DFT results

## CrCuAl (space group P4/nmm, #129)
GGA-PBEsol results
electronic DOS in a window of about ±0.2 eV centered on the Fermi energy: 0.422 states/eV per atom
G_VRH: 94.53 GPa
aggregate Young's modulus Y (VRH): 240.0 GPa
stiffness matrix element C11: 272.9 GPa
stiffness matrix element C12: 128.7 GPa
stiffness matrix element C13: 129.6 GPa

## B1 CrN(001) surface, 6.1 Å thick film
TM results
remark: not the ground state
electronic DOS in a window of about ±0.2 eV centered on the Fermi energy: 0.958 states/eV per atom
spin polarization near EF: 74.84 %
maximum atom-resolved spin moment: 2.682 Bohr magnetons

## anti-rutile Ti2N
GGA-PBEsol results
electronic DOS in a window of about ±0.2 eV centered on the Fermi energy: 0.477 states/eV per atom

## LuFe4Ge2(100) surface (space group P4_2/mnm, #136), 3.5 Å thick film
HSE12 results
electronic DOS in a window of about ±0.2 eV centered on the Fermi energy: 0.289 states/eV per atom
spin polarization near EF: -12.50 %
maximum atom-resolved spin moment: 3.096 Bohr magnetons

## TiPdCuIn(110) surface (space group F-43m, #216), 11.1 Å thick film
TASK results
electronic DOS in a window of about ±0.2 eV centered on the Fermi energy: 0.620 states/eV per atom

## Mn5Fe2(001) surface (space group C2/c, #15), 15.6 Å thick film
GGA-PBEsol results
remark: doubtful
electronic DOS in a window of about ±0.2 eV centered on the Fermi energy: 1.194 states/eV per atom
spin polarization near EF: 1.78 %
maximum atom-resolved spin moment: 2.912 Bohr magnetons

## USi (space group Pnma, #62)
HSE results
electronic DOS in a window of about ±0.2 eV centered on the Fermi energy: 0.487 states/eV per atom
spin polarization near EF: -17.37 %
maximum atom-resolved spin moment: 1.849 Bohr magnetons

## Zr4N5(001) surface (space group C2/m, #12), 13.6 Å thick film
rMS-RPBEl results
electronic DOS in a window of about ±0.2 eV centered on the Fermi energy: 0.213 states/eV per atom

## LaCoBN(100) surface (space group P4/nmm, #129), 9.2 Å thick film
HSEsol+SOC results
electronic DOS in a window of about ±0.2 eV centered on the Fermi energy: 0.212 states/eV per atom

## Au3Ag7 (space group C2/m, #12)
HSE results
remark: doubtful
electronic DOS in a window of about ±0.2 eV centered on the Fermi energy: 0.182 states/eV per atom

## Rh4Ni(100) surface (space group I4/m, #87), 8.8 Å thick film
GGA-PBEsol results
electronic DOS in a window of about ±0.2 eV centered on the Fermi energy: 1.729 states/eV per atom

## HfPd2Au(110) surface (space group P4/mmm, #123), 12.1 Å thick film
TM results
electronic DOS in a window of about ±0.2 eV centered on the Fermi energy: 0.411 states/eV per atom

## MnAu2Ag(100) surface (space group I-4m2, #119), 6.0 Å thick film
HSE results
electronic DOS in a window of about ±0.2 eV centered on the Fermi energy: 0.326 states/eV per atom
maximum atom-resolved spin moment: 4.680 Bohr magnetons

## Pu2Rh2In (space group P4/mbm), (100) surface, 3.7 Å film
PBEsol+SOC results
electronic DOS in a window of about ±0.2 eV centered on the Fermi energy: 2.949 states/eV per atom
maximum atom-resolved spin moment: 4.713 Bohr magnetons
maximum absolute site-resolved orbital moment m_orb: 2.929 Bohr magnetons

## SrAuAs(11-20) surface (space group P-6m2, #187), 6.7 Å thick film
optPBE-vdW results
electronic DOS in a window of about ±0.2 eV centered on the Fermi energy: 0.212 states/eV per atom

## TiTa(010) surface (space group Cmmm, #65), 8.0 Å thick film
r²SCAN results
electronic DOS in a window of about ±0.2 eV centered on the Fermi energy: 1.430 states/eV per atom

## FrCuAs (space group C2/m)
HSE results
electronic DOS in a window of about ±0.2 eV centered on the Fermi energy: 0.299 states/eV per atom

## Pt4Cu3Al3(11-20) surface (space group P3m1, #156), 6.2 Å thick film
r2SCAN+SOC results
remark: doubtful
electronic DOS in a window of about ±0.2 eV centered on the Fermi energy: 0.399 states/eV per atom

## BaZn2InSn (space group P4/nmm, #129)
HSE results
electronic DOS in a window of about ±0.2 eV centered on the Fermi energy: 0.287 states/eV per atom

## TaWMo2(010) surface (space group Immm, #71), 4.5 Å thick film
r2SCAN+SOC results
electronic DOS in a window of about ±0.2 eV centered on the Fermi energy: 1.228 states/eV per atom

## WVS4 (space group Pmma), sheet, 1 layer
rev-vdW-DF2 results
electronic DOS in a window of about ±0.2 eV centered on the Fermi energy: 0.531 states/eV per atom

## ordered NbW0.5Mo0.5(110) surface (space group Fm-3m, #225), 6.8 Å thick film
GGA-PBEsol results
electronic DOS in a window of about ±0.2 eV centered on the Fermi energy: 1.090 states/eV per atom

## Ba2Cu2BiS5 (space group C2/m), (010) surface, 8.1 Å film
GGA-PBEsol results
electronic DOS in a window of about ±0.2 eV centered on the Fermi energy: 0.498 states/eV per atom

## Ti3C2O(010) surface (space group C2/m, #12), 4.5 Å thick film
r²SCAN results
electronic DOS in a window of about ±0.2 eV centered on the Fermi energy: 0.307 states/eV per atom

## CaIrSn (space group P4/nmm, #129)
TASK results
electronic DOS in a window of about ±0.2 eV centered on the Fermi energy: 0.416 states/eV per atom

## TiTaSi(100) surface (space group P4/nmm, #129), 10.7 Å thick film
HSE results
electronic DOS in a window of about ±0.2 eV centered on the Fermi energy: 0.534 states/eV per atom

## Cu6Zn (space group R-3)
GGA-PBEsol results
electronic DOS in a window of about ±0.2 eV centered on the Fermi energy: 0.276 states/eV per atom
G_VRH: 57.04 GPa
aggregate Young's modulus Y (VRH): 152.9 GPa
stiffness matrix element C11: 259.9 GPa
stiffness matrix element C12: 119.7 GPa
stiffness matrix element C13: 99.76 GPa

## LaHfRh2 (space group P4/mmm)
HSEsol results
electronic DOS in a window of about ±0.2 eV centered on the Fermi energy: 0.714 states/eV per atom
Fermi velocity averaged over the Fermi surface: 3.922 10⁵ m/s

## Nb5WMn4(110) surface (space group P4/mmm, #123), 8.7 Å thick film
r²SCAN results
electronic DOS in a window of about ±0.2 eV centered on the Fermi energy: 0.757 states/eV per atom
spin polarization near EF: -9.50 %
maximum atom-resolved spin moment: 3.253 Bohr magnetons

## BaMgCu(100) surface (space group P4/nmm, #129), 8.7 Å thick film
r²SCAN results
electronic DOS in a window of about ±0.2 eV centered on the Fermi energy: 0.717 states/eV per atom

## Hf5TaRu6(001) surface (space group Immm, #71), 13.6 Å thick film
HSE results
remark: doubtful
electronic DOS in a window of about ±0.2 eV centered on the Fermi energy: 0.386 states/eV per atom

## ScHfSn(100) surface (space group P4/nmm, #129), 6.3 Å thick film
HISS results
electronic DOS in a window of about ±0.2 eV centered on the Fermi energy: 0.775 states/eV per atom